First-principles data

1. bilayer of α-In2Se3 (fourfold side down) on α-In2Se3 (fourfold side up) midway between AcBbA BcCaB and AcBbA CaAbC stacking, 2 GPa pressure applied perpendicular to the layers, first letter is the lowest site, anion sites in capitals: optB86b-vdW (remark: not checked against measurements; a layer's own planes slip at some shifts, so it may keep its form only by symmetry; sensitive to the choice of valence shells) energy (enthalpy) relative to AcBbA BcCaB stacking 44.46 meV per unit cell, interlayer spacing between the facing atomic planes 2.861 Å